Computed values

With MACE-MPA-0 (machine-learned potential), we obtain for BaSr2S3 (space group C2/m) an E_f of -2.11 eV per atom.

With GGA-PBEsol, we obtain for RuCuCo2Al4 (space group I4/mmm) an E_f of -0.54 eV per atom.

With r²SCAN, we obtain for IrRh2Fe3Pt2 (space group Fmmm) (remark: doubtful: it includes the strain energy of another functional's geometry) an E_f of -0.20 eV per atom.

With PET-MAD-S 1.6+D3(BJ) (machine-learned potential), we obtain for Al2NP (space group Pmma) an E_f of -0.73 eV per atom.

Calculations on NbSn (space group Pm-3m) with PET-OMat-S (machine-learned potential) yield an E_f of 0.11 eV per atom.

Calculations on AcOH (space group R-3m) with GAM yield an E_f of -1.89 eV per atom.

Calculations on TiCu2Al5 (space group I4/mmm) with BEEF-vdW yield an E_f of -0.28 eV per atom.

With r²SCAN, we obtain for Fe5CoSi2 (space group P-4m2) (remark: doubtful) an E_f of -0.27 eV per atom.

With MS2, we obtain for SrCaY4O8 (space group F-43m) (remark: doubtful: it includes the strain energy of another functional's geometry) an E_f of -3.43 eV per atom.

With SCAN, we obtain for WPb3S4Se4 (space group R3m) (remark: doubtful: it includes the strain energy of another functional's geometry) an E_f of -0.30 eV per atom.

With r2SCAN-L, we obtain for Ti2ZrRuN4 (space group P-6m2) an E_f of -0.98 eV per atom.

Calculations on Mg3Y3PtCuAl (space group P-6) with WC (remark: doubtful: it includes the strain energy of another functional's geometry) yield an E_f of -0.50 eV per atom.

With PET-OMat-S (machine-learned potential), we obtain for Pb3Si13 (space group R3m) an E_f of 0.27 eV per atom.

With r²SCAN, we obtain for Hg3WN4 (space group I-42m) an E_f of 0.46 eV per atom.

Calculations on CrMnPd6 (space group P4/mmm) with GGA-PBEsol yield an E_f of -0.11 eV per atom.

Calculations on Ba3Mn2O3S4 (space group P6_3) with GGA-PBEsol yield an E_f of -1.83 eV per atom.

Calculations on TaMo2 (space group Fd-3m) with r2SCAN+rVV10 (remark: doubtful: it includes the strain energy of another functional's geometry) yield an E_f of 0.05 eV per atom.

With GGA-PBEsol, we obtain for CrPd12Sn3 (space group P4/mmm) an E_f of -0.41 eV per atom.

With SevenNet-0 (machine-learned potential), we obtain for ZrSiSe4 (space group I4_1/amd) an E_f of -0.68 eV per atom.

With rVV10, we obtain for Fe6Co2PdNi (space group P4mm) (remark: doubtful: it includes the strain energy of another functional's geometry) an E_f of 0.03 eV per atom.

Calculations on HgCd2SSe2 (space group Imm2) with r²SCAN yield an E_f of -0.59 eV per atom.

With HSE06+D3(BJ), we obtain for C23H11F5Te2S2 (space group P-1) an E_f of -0.12 eV per atom.

Calculations on tetragonal BaWO4 (I41/a before relaxation) with GGA-PBEsol yield an E_f of -2.70 eV per atom. As measured, BaWO4 (I41/a) has a formation enthalpy of -402 kcal/mol (298 K).

Calculations on Ir3NiGe4 (space group Pm) with BEEF-vdW (remark: doubtful: it includes the strain energy of another functional's geometry) yield an E_f of -0.28 eV per atom.